CuAu-I ordered InGaAs₂ by HSE06 => calculated minimum direct band gap 0.71 eV, calculated Eg^SOC 0.58 eV [experimental value: Ga0.5In0.5As (alloy): band gap = 0.8 eV (polycrystal, 100 K, direct, n = 5e16 to 2.5e18 cm-3, photoconductivity); Ga0.5In0.5As (alloy, F-43m): band gap = 0.72 eV (polycrystal, 300 K, direct, n = 5e16 to 2.5e18 cm-3, photoconductivity)]
BaCaTi₂O₆ [Amm2] by HSE06 => calculated minimum direct band gap 4.41 eV